First-principles data

r²SCAN gives La2Zn3Al5 (Ibam, No. 72) a mean atoms-in-molecules (AIM) basin volume for La of 23.3 Å³, a mean atoms-in-molecules (AIM) basin volume for Zn of 23.6 Å³ and a mean atoms-in-molecules (AIM) basin volume for Al of 16.7 Å³.
r²SCAN predicts that MgAu2Ga (P6_3/mmc, No. 194) has a mean atoms-in-molecules (AIM) basin volume for Mg of 6.2 Å³, a mean atoms-in-molecules (AIM) basin volume for Au of 25.5 Å³ and a mean atoms-in-molecules (AIM) basin volume for Ga of 15.2 Å³.
r²SCAN gives ZnNbF6 (P-1, No. 2) a mean atoms-in-molecules (AIM) basin volume for Zn of 8.4 Å³, a mean atoms-in-molecules (AIM) basin volume for Nb of 10.4 Å³ and a mean atoms-in-molecules (AIM) basin volume for F of 15.0 Å³.
r²SCAN gives RhSbO4 (Cmmm) a mean atoms-in-molecules (AIM) basin volume for Rh of 11.7 Å³, a mean atoms-in-molecules (AIM) basin volume for Sb of 9.3 Å³ and a mean atoms-in-molecules (AIM) basin volume for O of 11.5 Å³.
r²SCAN predicts that Ca3YAl8 (R3m) has a mean atoms-in-molecules (AIM) basin volume for Ca of 14.4 Å³, a mean atoms-in-molecules (AIM) basin volume for Y of 17.9 Å³ and a mean atoms-in-molecules (AIM) basin volume for Al of 23.7 Å³.
r2SCAN+rVV10 gives C5H3N2S2 (P2_1, No. 4) a mean atoms-in-molecules (AIM) basin volume for C of 9.8 Å³, a mean atoms-in-molecules (AIM) basin volume for H of 5.8 Å³, a mean atoms-in-molecules (AIM) basin volume for N of 15.9 Å³ and a mean atoms-in-molecules (AIM) basin volume for S of 20.0 Å³.
r2SCAN+U predicts that ι-Ce7O12 has a mean atoms-in-molecules (AIM) basin volume for Ce of 17.1 Å³ and a mean atoms-in-molecules (AIM) basin volume for O of 14.8 Å³.
r2SCAN+rVV10 predicts that C15H21BrO (P2_1, No. 4) has a mean atoms-in-molecules (AIM) basin volume for C of 7.9 Å³, a mean atoms-in-molecules (AIM) basin volume for H of 6.6 Å³, a mean atoms-in-molecules (AIM) basin volume for O of 19.2 Å³ and a mean atoms-in-molecules (AIM) basin volume for Br of 35.1 Å³.
r²SCAN predicts that NaBa2TcN4 (Pmmn, No. 59) has a mean atoms-in-molecules (AIM) basin volume for Na of 9.8 Å³, a mean atoms-in-molecules (AIM) basin volume for Ba of 26.5 Å³, a mean atoms-in-molecules (AIM) basin volume for Tc of 12.4 Å³ and a mean atoms-in-molecules (AIM) basin volume for N of 18.9 Å³.
r2SCAN+rVV10 gives BiSn5Se7 (Cmcm) a mean atoms-in-molecules (AIM) basin volume for Bi of 25.6 Å³, a mean atoms-in-molecules (AIM) basin volume for Sn of 22.4 Å³ and a mean atoms-in-molecules (AIM) basin volume for Se of 30.3 Å³.
r²SCAN gives LaPaS3 (Pnma) a mean atoms-in-molecules (AIM) basin volume for La of 20.8 Å³, a mean atoms-in-molecules (AIM) basin volume for Pa of 21.4 Å³ and a mean atoms-in-molecules (AIM) basin volume for S of 25.7 Å³.
r2SCAN+U predicts that Ca4ZnFe3Si8O24 (P2, No. 3) has a mean atoms-in-molecules (AIM) basin volume for Ca of 11.7 Å³, a mean atoms-in-molecules (AIM) basin volume for Zn of 8.6 Å³, a mean atoms-in-molecules (AIM) basin volume for Fe of 9.2 Å³, a mean atoms-in-molecules (AIM) basin volume for Si of 2.8 Å³ and a mean atoms-in-molecules (AIM) basin volume for O of 14.4 Å³.
r2SCAN+rVV10 gives C12H20CuN12Na2O18 (P-1, No. 2) a mean atoms-in-molecules (AIM) basin volume for Na of 8.5 Å³, a mean atoms-in-molecules (AIM) basin volume for Cu of 11.5 Å³, a mean atoms-in-molecules (AIM) basin volume for C of 3.8 Å³, a mean atoms-in-molecules (AIM) basin volume for O of 17.7 Å³, a mean atoms-in-molecules (AIM) basin volume for N of 12.7 Å³ and a mean atoms-in-molecules (AIM) basin volume for H of 2.0 Å³.
r²SCAN predicts that Sr2MnPd3Sn4 (P-4m2, No. 115) has a mean atoms-in-molecules (AIM) basin volume for Sr of 19.8 Å³, a mean atoms-in-molecules (AIM) basin volume for Mn of 17.1 Å³, a mean atoms-in-molecules (AIM) basin volume for Pd of 24.8 Å³ and a mean atoms-in-molecules (AIM) basin volume for Sn of 26.1 Å³.
r²SCAN predicts that RuP2O7 (P-1) has a mean atoms-in-molecules (AIM) basin volume for Ru of 10.5 Å³, a mean atoms-in-molecules (AIM) basin volume for P of 2.8 Å³ and a mean atoms-in-molecules (AIM) basin volume for O of 14.9 Å³.
r²SCAN predicts that Nb6MnAl2 (P-62m, No. 189) has a mean atoms-in-molecules (AIM) basin volume for Nb of 17.5 Å³, a mean atoms-in-molecules (AIM) basin volume for Mn of 15.8 Å³ and a mean atoms-in-molecules (AIM) basin volume for Al of 16.1 Å³.
r²SCAN predicts that LaP6N12H4 (Aem2, No. 39) has a mean atoms-in-molecules (AIM) basin volume for La of 25.2 Å³, a mean atoms-in-molecules (AIM) basin volume for P of 3.4 Å³, a mean atoms-in-molecules (AIM) basin volume for N of 15.8 Å³ and a mean atoms-in-molecules (AIM) basin volume for H of 3.0 Å³.
r2SCAN+U+rVV10 gives NaCu2RuCl8 (P-1) a mean atoms-in-molecules (AIM) basin volume for Na of 9.4 Å³, a mean atoms-in-molecules (AIM) basin volume for Cu of 13.4 Å³, a mean atoms-in-molecules (AIM) basin volume for Ru of 12.5 Å³ and a mean atoms-in-molecules (AIM) basin volume for Cl of 27.1 Å³.
r2SCAN+rVV10 predicts that Tl3UNp2S6 (C2/m) has a mean atoms-in-molecules (AIM) basin volume for Tl of 30.3 Å³, a mean atoms-in-molecules (AIM) basin volume for U of 21.2 Å³, a mean atoms-in-molecules (AIM) basin volume for Np of 21.1 Å³ and a mean atoms-in-molecules (AIM) basin volume for S of 28.4 Å³.
r²SCAN predicts that Ni3Sn5Sb (P2/m, No. 10) has a mean atoms-in-molecules (AIM) basin volume for Ni of 15.1 Å³, a mean atoms-in-molecules (AIM) basin volume for Sn of 23.3 Å³ and a mean atoms-in-molecules (AIM) basin volume for Sb of 24.9 Å³.
r²SCAN gives Mg5Ag6Ga (Immm, No. 71) a mean atoms-in-molecules (AIM) basin volume for Mg of 6.2 Å³, a mean atoms-in-molecules (AIM) basin volume for Ag of 27.3 Å³ and a mean atoms-in-molecules (AIM) basin volume for Ga of 17.1 Å³.
r²SCAN predicts that Zr5CoSn3 (P63/mcm) has a mean atoms-in-molecules (AIM) basin volume for Zr of 16.6 Å³, a mean atoms-in-molecules (AIM) basin volume for Co of 19.0 Å³ and a mean atoms-in-molecules (AIM) basin volume for Sn of 29.3 Å³.
r2SCAN+rVV10 gives Cs3UNp2Se6 (C2/m, No. 12) a mean atoms-in-molecules (AIM) basin volume for Cs of 38.1 Å³, a mean atoms-in-molecules (AIM) basin volume for U of 23.1 Å³, a mean atoms-in-molecules (AIM) basin volume for Np of 22.8 Å³ and a mean atoms-in-molecules (AIM) basin volume for Se of 37.6 Å³.
r²SCAN predicts that Ti3In (Pm-3m, No. 221) has a mean atoms-in-molecules (AIM) basin volume for Ti of 15.4 Å³ and a mean atoms-in-molecules (AIM) basin volume for In of 28.4 Å³.